DFT results

rhombohedral VTl₃SeS₃ (R3m) was studied in PET-OMat-S (machine-learned potential), where its VRH shear modulus G equals 6.32 GPa, its E_VRH equals 17.12 GPa, its frequency of the highest optical mode at Γ in the computed cell equals 460.2 cm^-1, its ΔH_mix relative to Tl₃VS₄ (I4̄3m) and Tl₃VSe₄ (I4̄3m) equals -3.150 meV/atom, its polycrystalline Poisson's ratio ν (Hill average) equals 0.355 and its polycrystalline longitudinal sound velocity equals 2.166 km s⁻¹.
tetragonal AgScF₄ (P4/mmm) was studied in r2SCAN, where its frequency of the highest optical mode at Γ in the computed cell equals 489.4 cm^-1.
rhombohedral Zn₅Mg₂S₇ (R3m) was studied in PBEsol, where its cell volume per atom equals 20 Å³/atom.
Within PBEsol, VPdAl2 (P4/mmm) is found to have a lowest optical phonon frequency at Γ (imaginary shown as negative) of 140.1 cm^-1, an e-ph resistivity at 300 K (I ∥ ab) of 18.19 micro-ohm cm, a phonon-limited resistivity along the c axis at 300 K of 14.52 micro-ohm cm, an electron-phonon coupling strength λ of 0.228 and an electronic mean free path at T = 300 K of 7.579 nm.
Within MS-PBEl, orthorhombic Sn₂Au₂CuAg₃ (Amm2) (on the lattice of Ag3CuNi2Sn2) is found to have a computed E_gap of 0.0 eV.
cubic Au₂YMg (Fm3̄m) was studied in SCAN+rVV10, where its computed E_gap equals 0.0 eV.
Within r²SCAN+D3(BJ), SrCaS2 (P4/mmm) (-1.5% biaxial strain in the (001) plane) is found to have a cell volume per atom of 24 Å³/atom.
trigonal Al₂Pt₂CaMg (P3̄m1) was studied in PBEsol, where its ρ(300 K) equals 14 micro-ohm cm.
Y2O (Fddd) was studied in HSE12, where its computed E_gap equals 0.0 eV.
Within GAM, trigonal Al₂Pd₂MgCa (P3̄m1) (remark: doubtful: it relaxed to a cell whose proportions differ from the given one's by over 8%) is found to have a cell volume per atom of 18 Å³/atom.
Within PET-OMAD-S (machine-learned potential), tetragonal RhNiSi₄ (P4/mmm) is found to have a compression modulus of 160 GPa.
Within PBEsol, rhombohedral ZnMgSSe (R3m) (-1.6% biaxial strain in the (10-10) plane) is found to have a computed E_gap of 1.9 eV.
Within r2SCAN, rhombohedral HgMgO₂ (R3̄m) (+1% uniaxial strain along [1-100]) is found to have a cell volume per atom of 13 Å³/atom.
monoclinic Be₂Si₂P₃Sb (C2) was studied in PBEsol, where its cell volume per atom equals 18 Å³/atom.
Within WC, orthorhombic OsB2 (Pmmn) is found to have an electronic density of states near the Fermi level (within about 0.2 eV) of 0.203 states/eV per atom.
Within r2SCAN, hexagonal PtCaAs (P6̄m2) (on the lattice of LaPtAs) is found to have a ρ(300 K) of 30 micro-ohm cm.
Within PBEsol, In4Ge2TeS (I-4) is found to have a computed E_gap of 0.0 eV.
Within r2SCAN, HfTiB4 (Immm) is found to have a ρ(300 K) of 6 micro-ohm cm.
Within WC, HfSiC2 (P63mc) is found to have a hole conductivity effective mass (directional harmonic mean) of 0.378 m0.
Within PBEsol, tetragonal PtSr₂H₄ (I4/mmm) is found to have a computed E_gap of 1.1 eV.
Within r2SCAN, trigonal AlGeO₃ (P3̄1m) (at 2.5 GPa) is found to have a relative volume change of -1.677 %.
Within HSE06, L12 Co₃Ti (Pm3̄m) (remark: doubtful) is found to have an electronic density of states near the Fermi level (within about 0.2 eV) of 0.224 states/eV per atom, a near-EF spin polarization of -84.26 % and a largest local magnetic moment (spin contribution) of 1.433 μ_B.
monoclinic lanthanum disilicate (La₂Si₂O₇) (C2/m) was studied in PBEsol, where its static εr equals 11.
Within HSE06+D3(BJ), HfTiSe4 (P2/m) (-2% biaxial strain in the (100) plane) is found to have a computed E_gap of 0.0 eV.